formula	system	theory	remark	result
substitutional Hf at the Si site near the interface between SiO2 and the polar faces of 4H-SiC	2.5 Å into the amorphous SiO2 from interface 2, the C face, (000-1), of 4H-SiC against SiO2, at a site bonded to 1 C + 3 O	HSE06 hybrid DFT	one site in one model; its rebonding leaves an atom further out short of a bond	total spin magnetisation in charge state 0 0.00 Bohr magnetons; shortest bond length of the Hf atom, to O, charge state 0 1.891 Å; IAO charge on the hafnium atom (q = 0) 1.67 e
interstitial O near the interface of orthorhombic Hf0.5Zr0.5O2(100) on amorphous Al2O3	4.1 Å into the amorphous Al2O3 from interface 1, bonded to 3 Al at charge 0, bonded to 3 Al at charge -2	HSE06 hybrid DFT	one site in one model	total spin magnetisation in charge state -2 0.00 Bohr magnetons; shortest bond length of the O atom, to Al, charge state -2 1.763 Å; IAO charge on the oxygen atom (q = -2) -0.91 e
interstitial H atom in the vicinity of the a-La2O3/a-SiO2 interface	4.0 Å into the amorphous La2O3 from interface 1, bonded to 1 O at charge +2, bonded to 2 La at charge -1	HSE06 hybrid DFT	one site in one model	total spin magnetisation in charge state +1 0.00 Bohr magnetons; shortest bond length of the H atom, to O, charge state +1 0.983 Å; IAO charge on the hydrogen atom (q = +1) 0.35 e
defect complex of an oxygen vacancy and an added nitrogen atom near the a-Hf0.5Zr0.5O2/a-SiO2 heterointerface	1.2 Å into the amorphous Hf0.5Zr0.5O2 from interface 1	HSE06 hybrid DFT	one site in one model	total spin magnetisation in charge state 0 1 Bohr magnetons; shortest bond length of the N atom, to Hf, charge state 0 2.140 Å; IAO charge on the nitrogen atom (q = 0) -0.69 e; highest Hirshfeld atomic spin density, on N, q = 0 0.75 Bohr magnetons
S_O near the a-Al2O3/monolayer MoS2 interface	1.4 Å into the amorphous Al2O3 from interface 1, at a site bonded to 3 Al	HSE06+D3(BJ)	one site in one model	total spin magnetisation in charge state 0 0.00 Bohr magnetons; shortest bond length of the S atom, to Al, charge state 0 2.195 Å; IAO charge on the sulfur atom (q = 0) -0.42 e
interstitial H near the interface of Al2O3 on Ge(001)	2.2 Å into the amorphous Al2O3 from interface 2, the lower (001) face of Ge against Al2O3, bonded to 1 O at charge +1, bonded to 1 O at charge -1	HSE06 hybrid DFT	one site in one model; the H stays a proton, with its electrons on the stack's own atoms	total spin magnetisation in charge state -1 0.00 Bohr magnetons; shortest bond length of the H atom, to O, charge state -1 0.983 Å; IAO charge on the hydrogen atom (q = -1) 0.38 e
C on Ga's site with added H near the interface of Si3N4 on the polar faces of GaN	0.5 Å into the GaN from interface 1, the Ga face, (0001), of GaN against Si3N4	HSE06 hybrid DFT	one site in one model	total spin magnetisation in charge state 0 0.00 Bohr magnetons
In substituting for Si near the a-SiO2/a-InGaZnO4 interface	5.8 Å into the amorphous SiO2 from interface 2, at a site bonded to 4 O	HSE06 hybrid DFT	one site in one model	total spin magnetisation in charge state +1 0.00 Bohr magnetons; shortest bond length of the In atom, to O, charge state +1 1.965 Å; IAO charge on the indium atom (q = +1) 1.39 e
C on O's site with added H near the interface of amorphous Al2O3 on bixbyite In2O3(001)	0.4 Å into the amorphous Al2O3 from interface 1	HSE06 hybrid DFT	one site in one model	total spin magnetisation in charge state +3 0.00 Bohr magnetons
one Br atom on free-standing graphene with a divacancy rebuilt as three pentagons and three heptagons	at the transition state for passing through	RPBE-D3(0) on r²SCAN+rVV10 geometries	bonds of the sheet break open	total magnetic moment μ_tot (spin contribution) 0.17 Bohr magnetons
Si on S's site in free-standing monolayer GaS	-	HSE06 hybrid DFT	such sites, shapes and spins missed their lab check	μ_spin, net, at charge -2 0.0 Bohr magnetons; shortest Si–Ga bond length, charge state -2 2.38 Å; Bader partial charge on the Si atom, cell charge -2 -0.11 e
an O vacancy with added N near the interface of amorphous Al2O3 on amorphous InGaZn4O7	0.2 Å into the amorphous Al2O3 from interface 1	HSE06 hybrid DFT	one site in one model; the passivant doesn't stay bonded at the defect	total spin magnetisation in charge state +5 0.00 Bohr magnetons; shortest bond length of the N atom, to O, charge state +5 1.224 Å; IAO charge on the nitrogen atom (q = +5) 0.37 e